Simulation summary

At the ωB97X-D3(BJ) level, the exchange reaction NbF5(g) + BH3(g) → NbHF4(g) + BH2F(g) shows a change in entropy from reactants to products at 298 K and 1 bar of 23.8 J/(mol K) and a ZPE contribution to the enthalpy of reaction of 4.2 kJ/mol.

According to ωB97X-D3(BJ), the protolytic ligand substitution of AlF3(g) with CH3CH(CH3)OH(g) that produces Al(CH3CH(CH3)O)F2(g) and releases HF(g) has a change in entropy from reactants to products at 298 K and 1 bar of -20.8 J/(mol K) and a ZPE contribution to the enthalpy of reaction of -6.2 kJ/mol.

According to ωB97X-D3(BJ), the gas-phase abstraction WOCl4 + CH3 → WOCl3 + CH3Cl has a change in entropy from reactants to products at 298 K and 1 bar of 35.3 J/(mol K) and a ZPE contribution to the enthalpy of reaction of 16.3 kJ/mol.

According to ωB97X-D3(BJ), the gas-phase reaction Hf(CH3O)(MeCp)2(CH3) + C6H5OH → Hf(OC6H5)(CH3O)(MeCp)2 + CH4 (second reactant: a molecular model of a phenolic hydroxyl; surface modeled: an oxidised carbon mask, or a resist) has a change in entropy from reactants to products at 298 K and 1 bar of -43.4 J/(mol K) and a ZPE contribution to the enthalpy of reaction of -2.9 kJ/mol.

At the ωB97X-D3(BJ) level, the gas-phase addition reaction of MoO2I2 with Si2H6 giving MoO(SiH3O)(SiH3)I2 shows a change in entropy from reactants to products at 298 K and 1 bar of -155.6 J/(mol K) and a ZPE contribution to the enthalpy of reaction of 9.3 kJ/mol.

According to ωB97X-D3(BJ), the gas-phase oxygen transfer Ru(C2H5)Cp(CO) + N2O → RuO(C2H5)Cp(CO) + N2 has a change in entropy from reactants to products at 298 K and 1 bar of 18.2 J/(mol K) and a ZPE contribution to the enthalpy of reaction of -6.0 kJ/mol.

At the ωB97X-D3(BJ) level, the insertion reaction BBr3 + SiH2 → BBr2SiH2Br in the gas phase shows a change in entropy from reactants to products at 298 K and 1 bar of -142.5 J/(mol K) and a ZPE contribution to the enthalpy of reaction of 16.6 kJ/mol.

At the ωB97X-D3(BJ) level, the exchange reaction BCl3(g) + SiH2I2(g) → BCl2I(g) + SiH2ClI(g) shows a change in entropy from reactants to products at 298 K and 1 bar of 16.7 J/(mol K) and a ZPE contribution to the enthalpy of reaction of -0.2 kJ/mol.